First-principles data

## cubic AlCu2Li [Fm-3m, no. 225]
r²SCAN results
crystal density: 5.39 g/cm^3
E_compound − E_competing phases: -12 meV/atom
cohesive energy per atom: 3.45 eV atom⁻¹
total DOS at the Fermi energy: 0.27 per eV per atom

## hexagonal Zr2ScB4C [P6_3/mmc, no. 194]
r²SCAN results
crystal density: 5.36 g/cm^3
E_compound − E_competing phases: 35 meV/atom
cohesive energy per atom: 6.93 eV atom⁻¹
total DOS at the Fermi energy: 0.19 per eV per atom

## orthorhombic ScAuSr2O4 [Imma, no. 74]
r²SCAN results
crystal density: 5.97 g/cm^3
E_compound − E_competing phases: 51 meV/atom
cohesive energy per atom: 5.53 eV atom⁻¹

## 1T-SnSe2 [P-3m1]
vdW-DF-cx results
crystal density: 5.96 g/cm^3
E_compound − E_competing phases: -24 meV/atom
lab value: density = 6.01 g/cm³ (trigonal)

## cubic ZnFe2W [Fm-3m, no. 225], spin-paired calculation
r²SCAN results
crystal density: 12.42 g/cm^3
cohesive energy per atom: 4.45 eV atom⁻¹
total DOS at the Fermi energy: 0.021 per eV per atom

## Mg2IrSn [P63/mmc]
r²SCAN results
crystal density: 7.79 g/cm^3
E_compound − E_competing phases: -93 meV/atom
cohesive energy per atom: 3.90 eV atom⁻¹
total DOS at the Fermi energy: 0.37 per eV per atom

## tetragonal TaHfC2 [P4/mmm, no. 123]
r²SCAN results
crystal density: 13.58 g/cm^3
E_compound − E_competing phases: 28 meV/atom
cohesive energy per atom: 8.30 eV atom⁻¹
total DOS at the Fermi energy: 0.26 per eV per atom
lab value: Ta0.5Hf0.5C (alloy, rock salt, Fm-3m): density = 13.6 g/cm³ (X-ray diffraction)

## cubic Ti3AlN4 [Pm-3m, no. 221]
r²SCAN results
crystal density: 5.07 g/cm^3
E_compound − E_competing phases: 169 meV/atom
cohesive energy per atom: 6.30 eV atom⁻¹
total DOS at the Fermi energy: 0.37 per eV per atom